Calculated properties

compound & system & functional & remark & activation energy from the adsorbed state [eV] \\
\hline
amorphous SiO2 with 4.1 OH per nm² & reaction [C4H12NSi]* + Mo(C6H6)2 → [C4H12NSi]Mo(C6H6)* + C6H6 at a full inhibitor layer of bis(dimethylamino)dimethylsilane (bound by SiMe2(NMe2)2 + H* → SiC4H12N* + C2H7N; 2.1 per nm²), less one molecule per cell,, 1.45 nm² cell & r2SCAN+rVV10 & not checked against measurements; from a constrained structure, not a true saddle; one patch of a glass that a learned potential made; the reference layer relaxed to a lower form; the slab has a lower form & 2.66 \\